DFT results

Compound	Space group	System	Functional	Remark	Isotropic hyperfine interaction with the ²⁹Si nucleus [MHz]	Anisotropic ²⁹Si hyperfine constant b (A∥ = a + 2b) [MHz]
4H-SiC	P63mc	Sc on Si's site next to interstitial F, 4H polytype, charge +1, spin 1/2, on the quasi-cubic site of Si, about Cs symmetry, nucleus: Si with 4 C at 1.87 to 1.89 Å, 1.87 Å from the atom with the most spin, mean of 2 alike	r²SCAN on HSE06 geometries	the isotropic part lacks core polarization	23.7	-0.54
silicon	-	nearest-neighbor Pt_Si–Zn_Si pair, charge -1, spin 1/2, about Cs symmetry, nucleus: Si with 4 Si at 2.35 to 2.36 Å, 5.9 Å from the atom with the most spin, mean of 2 alike	DD-PBE0 on HSE06 geometries	sensitive to the k-mesh; the isotropic part lacks core polarization	-24.4	-3.47
tetragonal hafnium silicate	I41/amd	nearest-neighbor Si_Hf–Y_Hf pair, charge 0, spin 1/2, about Cs symmetry, nucleus: Si with 5 O at 1.72 to 1.83 Å and 1 Si at 2.51 Å, part of the defect, 2.72 Å from the atom with the most spin	PBEsol on HSE06 geometries	a lower, rearranged state exists; the isotropic part lacks core polarization	1.52	-0.28
sinoite (disilicon dinitride oxide)	-	Cr_Si defect, charge -1, spin 3/2, about C1 symmetry, nucleus: Si with 1 O at 1.64 Å and 3 N at 1.69 to 1.74 Å, 2.99 Å from the atom with the most spin	HSE	the isotropic part lacks core polarization	-8.71	-0.72
zinc blende Si0.5Ge0.5	F-43m	W_i defect, an ordered alloy, charge +1, spin 1/2, about C3v symmetry, nucleus: Si with 4 Ge at 2.40 to 2.41 Å, 6.04 Å from the atom with the most spin, mean of 3 alike	DD-PBE0 on HSE06 geometries	sensitive to the k-mesh; the isotropic part lacks core polarization	-5.03	-1.25
β-Si3N4	P63/m	interstitial Rh, charge -2, spin 1/2, about C3h symmetry, nucleus: Si with 4 N at 1.72 to 1.74 Å, 6.05 Å from the atom with the most spin, mean of 6 alike	HSE	this charge is never the stable one; the isotropic part lacks core polarization	-2.81	-0.05
α-quartz silica	-	nearest-neighbor Hf_Si–Sn_Si pair, charge +1, spin 1/2, about C1 symmetry, nucleus: Si with 4 O at 1.61 to 1.62 Å, 4.74 Å from the atom with the most spin	DD-PBE0 on HSE06 geometries	the isotropic part lacks core polarization	0.63	-0.10
zircon-type ZrSiO4	-	nearest-neighbor v_O–v_Si pair, charge -3, spin 1/2, about Cs symmetry, nucleus: Si with 4 O at 1.62 Å, 3.65 Å from the atom with the most spin	DD-PBE0 on HSE06 geometries	the isotropic part lacks core polarization	-20.7	-1.04